MVS run on NpS in Fm-3m, (001) surface, 10.8 Å film finished: density of states N(E) averaged over approximately EF ± 0.2 eV = 0.775 states/eV per atom, spin polarisation of the electronic states near the Fermi level = 36.33 %, maximum local spin moment = 3.922 μB